Calculated properties

crystal, symmetry, case, method, remark, result
the aqueous cleavage of the Ge-Si bond of Ge(GeH3)2(OH)-SiH3 (a cluster model of SiGe) by F⁻, -, "3 further explicit waters, etchant at 1 mol/L, direct path with no adduct", ωB97M-V/SMD//B3LYP-D4, "this method missed its lab check; no saddle was found, so a constrained structure stands in for it", free energy of activation for step 1 (Ge-Si bond rupture with Ge-F bond formation) relative to the separate reactants at 25 °C 135.0 kJ/mol
Si dangling bond back-bonded to three Si atoms near the Al2O3/Si(001) interface, -, "0.9 Å into the Si from interface 1, the upper (001) face of Si against Al2O3, total charge +1, reaction: Si-H + H on an anion → bare Si + H2", HSE06, one path at one site in one model; a doubtful saddle; no saddle lies above both ends; this method missed its lab check, ΔE‡ (forward) 2.04 eV
HfO2 (polar orthorhombic Pca2₁) doped with Mg on 3.12% of the cation sublattice and charge-balanced by vacancies on 1.56% of O sites, -, "(001) film, -2% biaxial strain, Hf31MgO63 SQS cell, single domain, axis 1 = long axis, axis 3 ∥ P (fluorite reference)", LDA, not checked against measurements, piezoelectric stress coefficient e33 -0.76 C m⁻²; piezoelectric stress coefficient e31 -0.52 C m⁻²; piezoelectric stress coefficient e32 -1.39 C m⁻²; piezoelectric stress coefficient e15 0.03 C m⁻²; piezoelectric stress coefficient e24 0.84 C m⁻²
the reaction SiF2I* → SiFI* + F* on Si-terminated ZrSi2(021) (axes c < a < b), -, -, r²SCAN+rVV10//rev-vdW-DF2, not checked against measurements, "energy change of the surface reaction, each species adsorbed on its own -0.22 eV"
a-InGaZnO4, -, "In atom (with a share of the trapped electrons; neighbours O at 2.13, 2.19, 2.20 and 2.51 Å; nearest metal Zn at 2.75 Å; 3.85 Å from the defect) at an O vacancy holding one H (charge -1; as H on metal; the missing O was bonded to 1 Ga and 2 Zn; nearest metals Ga at 1.7 Å, Zn at 1.9 Å, Zn at 2.1 Å, Ga at 3.2 Å and Ga at 3.6 Å)", r2SCAN, "such values missed their lab check, which had only other elements; a learned potential made the glass; it may ionize in a larger cell; metals trap two of the electrons, and in HSE06 such forms are almost never as stable as charge +1", ¹¹⁵In C_Q -284 MHz; EFG tensor asymmetry 0.43
asymmetric 46.4° grain boundary (12 -11 5)/(16 -3 -5) (Σ29) in fcc Rh, -, -, r2SCAN, not checked against measurements, specific grain boundary energy 1.57 J m⁻²
cyclo[CH2CHCHCHCHCH] adsorbed on Si-terminated hexagonal MoSi2(10-11), -, -, rev-vdW-DF2, this method missed its lab check, formation energy relative to CH4(g) and H2(g) 5.77 eV
dissociation of Ru(acac)3* into Ru(acac)2* and acac* on Ru(0001) with 5.0 preadsorbed H atoms per nm², -, "1.59 nm² cell, acac: acetylacetonate", harmonic transition-state theory on optB88-vdW//rev-vdW-DF2, "the same calculation in rev-vdW-DF2 missed its lab check on clean surfaces' barriers; the search may have missed a lower arrangement of the layer; any barrier to entering the layer is left out; DFT didn't follow the whole path; may be too fast, as any rise to the separated fragments isn't counted", "log10(sr) at 300 °C, with sr the reactive sticking coefficient without blocking by the layer 0.0"
zinc-blende SiGe, F-43m, "interstitial C, an ordered alloy, charge -1, spin 1/2, about Cs symmetry, nucleus: Ge with 4 Si at 2.42 to 2.51 Å, 3.45 Å from the atom with the most spin", r²SCAN on HSE06 geometries, -, spin density integrated over the atom's Voronoi cell 0.028 electrons
a-In–Ga–Zn–O with cation ratio In:Ga:Zn = 4:1:1, -, "O atom (bonded to 2 In, 1 Ga and 1 Zn; 2.80 Å from the defect) at an O vacancy (charge +2; the missing O was bonded to 3 In and 1 Zn; nearest metals Zn at 2.1 Å, In at 2.4 Å, In at 2.7 Å, In at 2.8 Å and Ga at 3.2 Å)", r2SCAN, "not checked against measurements; a learned potential made the glass; includes a lasting rearrangement of the glass; without the cell's charged background, about 0.2 eV higher per unit of positive charge; with the core hole its sign may differ", initial-state ΔBE(O 1s) vs. the O mean in the defect-free film 0.57 eV; initial-state O 1s core-level shift (CLS) from the same atom's binding energy in the pristine structure 0.36 eV
InN, -, interstitial P, r²SCAN with HSE06 band edges + a hydrogenic model with r²SCAN's band mass, an unsure finite-size correction; a lower state may be missing; this method missed its lab check, (3+/4+) thermodynamic transition level above the valence band edge 0.59 eV; (3+/4+) thermodynamic transition level below the conduction band edge 0.09 eV; (2+/3+) thermodynamic transition level above the valence band edge 0.63 eV; (2+/3+) thermodynamic transition level below the conduction band edge 0.05 eV; (1+/2+) thermodynamic transition level above the valence band edge 0.66 eV; (1+/2+) thermodynamic transition level below the conduction band edge 0.02 eV
tetragonal TiBaO3, P4mm, interstitial N, DD-RSH-CAM, the perfect host is probably unstable at 0 K; a lower state may be missing; this method missed its lab check, (2+/3+) thermodynamic transition level above the valence band edge 1.75 eV; (2+/3+) thermodynamic transition level below the conduction band edge 2.61 eV; (0/2+) thermodynamic transition level above the valence band edge 2.48 eV; (0/2+) thermodynamic transition level below the conduction band edge 1.88 eV; (1-/0) thermodynamic transition level above the valence band edge 3.10 eV; (1-/0) thermodynamic transition level below the conduction band edge 1.25 eV